compound	space group	functional	remark	static relative permittivity
cubic Al1 B3 P4	No. 215	GGA-PBEsol	doubtful	10